Calculated properties

As measured, bulk Si3N4 (amorphous) has a band gap of 5.0 eV (stoichiometric). We ran HSE06@PBE on the (0001) face of beta-Si3N4 (P6_3/m) (4.4 Å film) and found that its theoretical band gap is 2.7 eV. We ran PBEsol on SrPbHfZrO6 (R3m) (remark: doubtful: the cell and its end members may not have kept one structure) and found that its energy of mixing from Pb2HfZrO6 and Sr2HfZrO6 in the R3m structure is 2.924 meV/atom. When Ga3AsSb2 (Cmc21) is calculated with PBE, the theoretical gap between filled and empty levels is 0.000 eV. We ran PBE on Cd substituting for Cu in LiCuBr2 (Pmn21) (12.5% Cd) (remark: doubtful) and found that its theoretical widest gap near the Fermi level is 0.829 eV.